CoRh3O6 (R-3m) was studied in r2SCAN+U, where its E_form equals -0.87 eV per atom.